Computed values

GGA-PBEsol run on NiSi2 in Fm-3m, randomly placed Al atoms on Si sites, 12.1 per 100 lattice sites, or 18% of the Si sites finished: shortest Al–Al distance = 2.66 Å, shortest Al–Ni distance = 2.32 Å, shortest Al–Si distance = 2.64 Å, shortest Ni–Ni distance = 3.66 Å, shortest Ni–Si distance = 2.26 Å, shortest Si–Si distance = 2.63 Å